Calculated properties

Formula & Case & Method & Remark & Adsorption energy (negative if bound) [eV] \\
\hline
SiH$_{4}$ + bare siloxane-terminated α-quartz SiO$_{2}$(0001) system & coverage 0.70 per nm², intact & CCSD(T)-corrected RPA+rSE//r2SCAN+rVV10 & not checked against measurements & -0.15 \\